First-principles data

compound	symmetry	case	experiment	method	remark	result
ordered ZnSe0.25S0.75	P-43m, #215	nitrogen interstitial (N(i)), ordered alloy	-	r²SCAN with HSE06 band edges	a lower state may be missing; the host's gap may be too narrow	E(+1/0) - E_VBM 1.01 eV; E_CBM - E(+1/0) 2.02 eV; E(0/-1) - E_VBM 2.09 eV; E_CBM - E(0/-1) 0.94 eV
monoclinic ordered Sc0.125Al0.875N	Cm, #8	sodium dopant on a scandium site, an ordered alloy	-	HSE06	a charge may not be stable; the host's gap may be too narrow	E(+1/0) - E_VBM 1.13 eV; E_CBM - E(+1/0) 4.22 eV
zinc-blende Si0.5Ge0.5	F-43m, #216	niobium at the silicon position (Nb(Si)), ordered phase of the alloy, minimum-energy defect configuration at each q	-	DD-r²SCAN	not checked against measurements	E(+1/0) - E_VBM 0.00 eV; ∂(ε(+1/0) − E_VBM)/∂P 53 meV/GPa; pressure coefficient of the depth of the (+1/0) charge transition level below the conduction band edge -70 meV/GPa
Zn2SnO4	P4122	W on Zn's site, on the 4a site with 6 O neighbours at a mean 2.13 Å	-	r²SCAN with HSE06 band edges	a lower state may be missing; spin-orbit coupling matters here, and is left out; less sure for a partly filled d or f shell; an unsure finite-size correction; the host's gap may be too narrow	E(+4/+3) - E_VBM 1.32 eV; E_CBM - E(+4/+3) 1.95 eV; E(+3/+2) - E_VBM 2.23 eV; E_CBM - E(+3/+2) 1.04 eV
Al_Ge point defect in unsupported puckered 2D GeSe	-	-	-	HSE06	such values missed their lab check	E(+1/0) - E_VBM 0.67 eV; E_CBM - E(+1/0) 1.23 eV; (+1/0) charge transition level relative to the vacuum level -4.44 eV; E(0/-1) - E_VBM 1.23 eV; E_CBM - E(0/-1) 0.68 eV; (0/-1) charge transition level relative to the vacuum level -3.89 eV
beta-Si3N4	-	carbon at the silicon position paired with magnesium at the silicon position (C(Si)–Mg(Si)), ground-state structure at each charge state q	-	HSE06	not checked against measurements	E(0/-1) - E_VBM 2.05 eV; ∂(ε(0/-1) − E_VBM)/∂P 17 meV/GPa; pressure coefficient of the depth of the (0/-1) charge transition level below the conduction band edge -4 meV/GPa
Si2CN4	Aea2	Se on N's site, on the 8b site with 1 C neighbours at a mean 1.21 Å	-	G0W0@r²SCAN + r²SCAN relaxation energies	the host's gap may be too narrow; not converged with the cell's size; not checked against measurements	E(+1/0) - E_VBM 3.14 eV; E(0/-1) - E_VBM 4.32 eV
Ge4SeS3	P-1	Cu on Ge's site, an ordered alloy, on the 2i site with 2 S + 1 Se neighbours at a mean 2.48 Å	-	DD-RSH-CAM	less sure for a partly filled d or f shell; this method missed its lab check	E(0/-1) - E_VBM 0.32 eV; E_CBM - E(0/-1) 1.26 eV
ferroelectric LiTaO3	R3c	interstitial Cl	-	G0W0@r²SCAN + r²SCAN relaxation energies	a lower state may be missing; the guest may have taken a host atom's site; the host's gap is unsure; not converged with the cell's size; not checked against measurements	E(+3/+1) - E_VBM 1.87 eV
additional silver atom in an amorphous SiBCN matrix containing 8% hydrogen	-	ground-state site in each structural model, averaged over models	-	DD-PBE0 on r²SCAN geometries	not checked against measurements; the glass is a bond-switching model; the guest binds to a flaw of the glass in some cells; a charge between them is left out, as it didn't stay on the guest	E(+1/-1) - E_VBM 2.17 eV
c-Si	-	gold at a substitutional site paired with carbon at a substitutional site (Au(Si)–C(Si)), ground-state structure at each charge state q	-	DD-r²SCAN	-	E(+1/0) - E_VBM 0.24 eV; ∂(ε(+1/0) − E_VBM)/∂P -1 meV/GPa; pressure coefficient of the depth of the (+1/0) charge transition level below the conduction band edge -16 meV/GPa
Al2SbAs	P-4m2	Cu on Al's site, an ordered alloy	-	r²SCAN+rVV10 with HSE06 band edges + a polaron self-interaction correction	spin-orbit coupling matters here, and is left out; less sure for a partly filled d or f shell; may be too deep; this method missed its lab check	E(-1/-2) - E_VBM 1.10 eV; E_CBM - E(-1/-2) 0.23 eV
Ti interstitial in a-HfO2	-	ground-state site in each structural model, averaged over models	-	HSE06 on r²SCAN geometries	not checked against measurements; a learned potential made the glass; an electronic state is unsure; charge or spin leaves the guest in some cells; this method may prefer other sites	E(+2/+1) - E_VBM 3.97 eV
bixbyite In2O3	-	gallium at the indium position paired with an indium monovacancy (Ga(In)–V(In)), 6-fold O-coordinated In site (mean distance 2.19 Å) and 6-fold O-coordinated In site (mean distance 2.19 Å), total magnetic moment 3 μB for q = +2 and 2 μB for q = +1	-	HISS	the same atoms are lower as another defect; this method missed its lab check	E(+2/+1) - E_VBM 1.11 eV; E_CBM - E(+2/+1) 2.44 eV
Al4Sb3As	P-43m	interstitial F, an ordered alloy	-	DD-RSH-CAM	a lower state may be missing; spin-orbit coupling matters here, and is left out; this method missed its lab check	E(+1/-1) - E_VBM 0.23 eV; E_CBM - E(+1/-1) 1.24 eV
in-plane C_Te + V_Te pair in a suspended 2H-MoTe2 monolayer	-	-	-	r²SCAN+rVV10	such values missed their lab check	E(+1/0) - E_VBM -0.15 eV; E_CBM - E(+1/0) 1.32 eV; (+1/0) charge transition level relative to the vacuum level -5.23 eV; E(0/-1) - E_VBM 0.78 eV; E_CBM - E(0/-1) 0.40 eV; (0/-1) charge transition level relative to the vacuum level -4.30 eV
free-standing hexagonal BN monolayer with one B atom replaced by Hf	-	-	-	HSE06	such values missed their lab check	E(+1/0) - E_VBM 1.92 eV; (+1/0) charge transition level relative to the vacuum level -4.65 eV
MgO	Fm-3m	Rh on Mg's site, net spin 0 μB at charge +1 and 1 μB at charge 0	-	HISS	this method missed its lab check	E(+1/0) - E_VBM 4.20 eV; E_CBM - E(+1/0) 3.61 eV
antiferroelectric PbZrO3	-	arsenic interstitial (As(i))	-	HSE06	a lower state may be missing; an unsure finite-size correction; the host's gap is unsure; this method missed its lab check	E(+5/+3) - E_VBM 1.76 eV; E_CBM - E(+5/+3) 2.16 eV
ordered In0.25Al0.75As	P-43m, #215	palladium at the indium position (Pd(In)), ordered alloy	-	r²SCAN with HSE06 band edges	less sure for a partly filled d or f shell; a charge may not be stable	E(+2/+1) - E_VBM 0.04 eV; E_CBM - E(+2/+1) 2.11 eV
ordered Mg0.75Cd0.25Te	P-43m, #215	chlorine interstitial (Cl(i)), ordered alloy	-	r²SCAN+rVV10 with HSE06 band edges	a lower state may be missing; spin-orbit coupling matters here, and is left out; the host's gap may be too narrow; the guest may have taken a host atom's site	E(+1/-1) - E_VBM 0.88 eV; E_CBM - E(+1/-1) 1.88 eV
an adatom of Pd on free-standing monolayer 1T-ZrS2	-	-	-	r²SCAN+rVV10 with spin–orbit coupling	depends on the cell's size; such values missed their lab check	E(+2/+1) - E_VBM -0.32 eV; E_CBM - E(+2/+1) 1.82 eV; (+2/+1) charge transition level relative to the vacuum level -7.08 eV
4H-SiC	P6_3mc, #186	vanadium at the silicon position paired with a carbon monovacancy, on the hexagonal site of C and the quasi-cubic site of Si, magnetic moment 1 μB at charge +2 and 2 μB at charge +1, metastable configuration at charge +1	-	DD-r²SCAN	-	E(+2/+1) - E_VBM 0.48 eV; E_CBM - E(+2/+1) 3.02 eV
extra Mn atom in organosilicate glass (SiCOH) with CH2 as a quarter of its bridges	-	ground-state site in each structural model, averaged over models	-	DD-PBE0 on r²SCAN geometries	not checked against measurements; the glass is a bond-switching model	E(+2/+1) - E_VBM 3.99 eV; E(+1/0) - E_VBM 4.37 eV
alpha-quartz SiO2	P3_221, #154	boron interstitial (B(i)), spin state with total moment 0 μB for defect charge +1 and 1 μB for defect charge 0, metastable form of the defect at charge +1	-	HISS	one charge is never the lowest (negative U); this method missed its lab check	E(+1/0) - E_VBM 5.36 eV; E_CBM - E(+1/0) 3.62 eV
Ta adatom on a freestanding 2H-WS2 monolayer	-	-	-	dielectric-dependent range-separated hybrid r²SCAN	the same atoms are lower as another defect; such values missed their lab check	E(+1/0) - E_VBM 1.40 eV; E_CBM - E(+1/0) 1.53 eV; (+1/0) charge transition level relative to the vacuum level -5.03 eV; E(0/-1) - E_VBM 2.44 eV; E_CBM - E(0/-1) 0.49 eV; (0/-1) charge transition level relative to the vacuum level -3.99 eV
wurtzite GaN	P63mc	B on Ga's site next to Mg on Ga's site, in its lowest form at each charge	-	DD-r²SCAN	not checked against measurements	E(0/-1) - E_VBM 0.93 eV; ∂(ε(0/-1) − E_VBM)/∂P -41 meV/GPa; pressure coefficient of the depth of the (0/-1) charge transition level below the conduction band edge 78 meV/GPa
Ni interstitial in a-Y2Si2O7	-	ground-state site in each structural model, averaged over models	-	r²SCAN+rVV10 on r²SCAN geometries	not checked against measurements; a learned potential made the glass	E(+3/+2) - E_VBM 0.24 eV; E(+2/+1) - E_VBM 2.35 eV; E(+1/0) - E_VBM 2.98 eV; E(0/-1) - E_VBM 3.46 eV
orthorhombic Sb2Se3	Pnma, #62	potassium at the antimony position (K(Sb)), at the 4c position, 6 × Se at ⟨d⟩ = 2.95 Å	-	HSE06	-	E(0/-2) - E_VBM 0.45 eV; E_CBM - E(0/-2) 0.99 eV
C	Fd-3m, #227	nitrogen at a substitutional site (N(C)), spin-polarized, total moment 0 μB at charge state +1 and 1 μB at charge state 0	C (diamond, Fd-3m): defect level below the conduction band = 1.7 eV (for N, donor, deep level)	r2SCAN	this method missed its lab check	E(+1/0) - E_VBM 2.81 eV; E_CBM - E(+1/0) 1.55 eV
an extra Ca atom in amorphous SiOCN with 11% H	-	mean over cells' lowest sites	-	r2SCAN	not checked against measurements; the glass is a bond-switching model; a charge between them is left out, as it didn't stay on the guest	E(+2/0) - E_VBM 2.17 eV
CH occupying one Se site in an unsupported 1T-phase SnSe2 monolayer	-	-	-	HSE06	one charge is never the lowest in HSE06 (negative U); such values missed their lab check	E(+1/0) - E_VBM 1.17 eV; E_CBM - E(+1/0) 0.35 eV; (+1/0) charge transition level relative to the vacuum level -5.41 eV; E(0/-1) - E_VBM 0.49 eV; E_CBM - E(0/-1) 1.03 eV; (0/-1) charge transition level relative to the vacuum level -6.08 eV